Simulation summary

r2SCAN with HSE06 band edges predicts that Ta_C in 4H-SiC (P63mc, #186) (under growth conditions most conducive to the defect, on the 2a site at (0, 0, 0.19)) has an E_f(q = +2, EF = E_VBM) of 6.88 eV, an E_f(q = +1, EF = E_VBM) of 7.83 eV, an E_f(q = 0, EF = E_VBM) of 10.19 eV and an E_f(q = -1, EF = E_VBM) of 13.29 eV.
HSE06 predicts that Mg_Pr in cesium praseodymium promethium sulfide (Cs3Pr2PmS6) (C2/m, #12) (remark: 4f levels left out) has a trap level Et − Ev (3+/1+) of 0.69 eV, a trap depth Ec − Et (3+/1+) of 2.32 eV, a trap level Et − Ev (1+/1-) of 0.99 eV and a trap depth Ec − Et (1+/1-) of 2.02 eV.
r²SCAN gives the (011) face of Ca-La-Pt-Cu compound CaLaPtCu (Amm2, #38) (a half-occupied layer of La termination above Ca) an E_vac − EF of 2.73 eV.
r²SCAN gives the (021) face of Y-Ru-Rh compound Y6RuRh5 (Cmmm, #65) (a half-occupied layer of Rh termination above Y, Rh, Y and Ru and, on the other side, a half-occupied layer of Rh termination above Y, Rh, Y, Rh, Y, Rh, Y and Ru) an averaged surface energy E_surf of 1.60 J m⁻² and an average of the principal surface stresses (mean of both faces, tension positive) of 1.6 N/m.
r2SCAN+rVV10 predicts that the (001) face of potassium uranium selenide (KU2Se6) (Immm, #71) (a half-occupied layer of K termination above 2 Se) has an E_vac − EF of 2.16 eV.
r2SCAN+rVV10 with HSE06 band edges predicts that N_Se in β-GeSe2 (4e (0.43, 0.17, 0.4)) has a number of singly occupied orbitals in the +1 charge state of 0.00, a number of singly occupied orbitals in the 0 charge state of 1 and a number of singly occupied orbitals in the -1 charge state of 0.00.
r²SCAN predicts that the (0001) surface of MgMoN2 (P63/mmc) (ending in half a plane of Mg over N) has a calculated surface band gap of 0.00 eV.
r2SCAN+U predicts that calcite-type CoCO3(10-10) (O termination above CoCO) has an out-of-plane displacement of outer oxygen atoms (positive away from the slab centre) of -0.03 Å.
r²SCAN gives Ga in dilute solid solution in scandium iron silicide (Sc3Fe2Si3) (Cmcm, #63) (remark: it replaces Si; with a chemical potential of -1.07 eV for the replaced atom) a heat of solution ΔH_sol from the pure element of -0.34 eV.
r²SCAN predicts that V_Cu (q = 0) in Ni-Cu compound NiCu7 (Fm-3m, #225) (Wyckoff position 4b (0.5, 0.5, 0.5), in the Cu-rich limit) has an energy of formation with atoms fixed at their unrelaxed positions of 1.19 eV and a change in net magnetisation of 0.0 Bohr magnetons.
r²SCAN gives a neutral Zn vacancy in La6Pd13Zn4 (Im-3m) (Zn-rich) an energy of formation with atoms fixed at their unrelaxed positions of 1.84 eV and a change in net magnetisation of 0.0 Bohr magnetons.
r2SCAN+U gives the (110) surface of CrTiTaO6 (P42nm) (ending in 3 O over Cr2Ti2Ta2O6, from the bulk band edges) a VBM depth below vacuum of 7.24 eV.
r²SCAN gives the (001) face of tantalum oxide (Ta2O5) (C2, #5) (O termination above Ta) a calculated surface band gap of 2.87 eV.
r²SCAN predicts that Nb4B3C2(001) (Cmcm, #63) (Nb4B3C2 termination above Nb4B3C2) has a direction-averaged surface stress (tensile positive) of 2.1 N/m.
r2SCAN+rVV10 predicts that a statistically disordered mixed crystal of Ba0.514Sn0.486Te (Fm-3m, #225) has a V/N of 38.2 A^3/atom.
DD-RSH-CAM predicts that H_i in LiCuCO3 (P21/c, #14) has a trap level Et − Ev (1+/0) of 0.51 eV, a trap depth Ec − Et (1+/0) of 5.02 eV, a trap level Et − Ev (0/1-) of 3.20 eV and a trap depth Ec − Et (0/1-) of 2.33 eV.